- ZnCdGa₄O₈ (F4̄3m, cubic): TPSS (remark: doubtful: it includes the strain energy of another functional's geometry) energy of mixing from CdGa2O4 and ZnGa2O4 in the Fd-3m structure 14.19 meV/atom